First-principles data

[hybrid DFT (HSE06)] WAl2O6 [P-31m]: formation energy from the elements = -2.66 eV per atom
[PET-OMat-S (machine-learned potential)] MnAu9Ni2 [P4/mmm]: formation energy from the elements = 0.02 eV per atom
[PBEsol+D3(BJ)] Zn3Mg3Se4Te2 [P3m1] (remark: doubtful: it includes the strain energy of another functional's geometry): formation energy from the elements = -0.76 eV per atom
[r²SCAN+SOC] InCuSb [I4mm]: formation energy from the elements = 0.20 eV per atom
[DFT (r2SCAN)] Mg2Si3 [Pnnm]: formation energy from the elements = 0.32 eV per atom
[r²SCAN+D3(BJ)] Ag2CaSnO4 [P2/m] (remark: doubtful: it includes the strain energy of another functional's geometry): formation energy from the elements = -1.57 eV per atom
[TM] Bi6Se4S2Te3 [P-1] (remark: doubtful: it includes the strain energy of another functional's geometry): formation energy from the elements = -0.33 eV per atom
[WC] MoSc2O6 [I-42m]: formation energy from the elements = -3.03 eV per atom